First-principles data

Compound, Symmetry, Case, Functional, Remark, Result, measured
rhombohedral Pb2TeS, R-3m, -1.5% biaxial strain in the (0001) plane ({111} of the parent cubic lattice), DFT-LDA, -, calculated maximum bandgap in the neighbourhood of the Fermi energy 0.321 eV; calculated HOMO-LUMO gap 0.321 eV, -
Sn3GeS5Se3, -, 2D sheet, rSCAN, doubtful, EA 5.40 eV, -
monoclinic Ge3Si, Cm, "neutral vacant germanium site (VGe) (site 6 of 9), supercell of 36 atoms, under germanium-rich conditions", r²SCAN, doubtful: it includes the strain energy of another functional's geometry, ΔEf 2.74 eV, -
Sb2Te3, Immm, "(010) surface, 9.4 Å film", DFT-LDA, doubtful: it includes the strain energy of another functional's geometry, specific surface energy 0.38 J/m^2, -
CoNiAl2, P21, "(100) surface, 13.7 Å film", GGA-PBEsol, -, vacuum work function 4.62 eV, -
Ga3Te2Se, -, "neutral vacant gallium site (VGa) (site 6 of 6) in a sheet, 36-site supercell", GGA-PBEsol, doubtful, EA 5.08 eV, -
tetragonal Ta2VC3, I4/mmm, "neutral vacant carbon site (Va_C) (next to 2 Ta and 4 V), 30-atom supercell, elemental reference states", rev-vdW-DF2, doubtful: it includes the strain energy of another functional's geometry, ΔEf 0.22 eV, -
Pd, Fm-3m, "(111) surface, 13.4 Å film", GGA-PBEsol, -, mean density of states in a window of roughly ±0.2 eV centred on EF 2.230 states/eV per atom, -
rhombohedral VTaC2, R-3m, -, PET-MAD-S 1.6 (machine-learned potential), -, atomic volume 10.0 Å³ per atom, -
(11-20)-oriented rhombohedral LiBiO3 surface, R-3c, 5.4 Å thick layer, GGA-PBEsol, -, EA 6.45 eV, -
alpha-MoO3, -, "2D sheet, 1L nanosheet", GGA-PBE, -, ionisation energy 8.45 eV, MoO3 (Pnma): ionisation energy 9.5 eV
L10 CoNi, P4/mmm, -, GGA-PBEsol, -, a 2.422 angstrom; cell length c 3.536 angstrom, -
hexagonal Ti6BSi2, P-62m, -, GGA-PBEsol, -, calculated energy band gap 0.00 eV, -
IrRh5, -, "slab cut parallel to the (100) plane, around 13 Å thick, {111} surface in the parent cubic setting, substitutional Co on the outermost Rh sites", DFT-LDA, -, vacuum work function 5.09 eV, -
RhCo, P-6m2, "(11-20) surface, 5.2 Å film", PET-OMat-S (machine-learned potential), -, specific surface energy 2.39 J/m^2, -
MoRe3S4Te4, R3m, "neutral S vacancy (next to 3 Re), 24-atom cell, from the pure elements", r²SCAN, doubtful: it includes the strain energy of another functional's geometry, ΔEf 3.99 eV, -
monoclinic Si4C3Sn, Pm, -, GFN1-xTB (tight binding), -, calculated energy band gap 0.00 eV, -
Na2BiSbO6, R3, "Cd substituting for Na (site 2 of 2), 1 in 8", GGA-PBE, -, substitution energy 1.30 eV, -
ScAlN2, P4/mmm, "(110) surface, 12.9 Å film", GGA-PBEsol, -, EA 2.52 eV, -
rhombohedral Y3Pd4, R-3, "nickel at the palladium position (NiPd) (site 2 of 3), sublattice concentration 1/16", GGA-PBEsol, -, mean density of states in a window of roughly ±0.4 eV centred on EF 0.517 states/eV per atom, -
(001)-oriented monoclinic FeTi2S2Se2 surface, C2/m, 10.5 Å thick layer, GGA-PBE, doubtful, mean density of states in a window of roughly ±0.2 eV centred on EF 0.523 states/eV per atom, -
Ca8P2SbAsI4, P-1, -, PET-OMat-S (machine-learned potential), -, Hill shear modulus 17.75 GPa; VRH-averaged elastic modulus E 44.23 GPa; maximum zone-centre phonon frequency ω_max of the modelled cell 260.5 1/cm; mixing energy relative to Ca4PAsI2 and Ca4PSbI2 in the C2/m structure 3.171 meV per atom, -
triclinic Li2BaSrB6S12, P1, -, GGA-PBE, -, formation enthalpy -0.93 eV/atom, -
3R-MoSe2, R3m, "sheet, 1 layer", HSEsol, -, ionisation energy 5.81 eV, -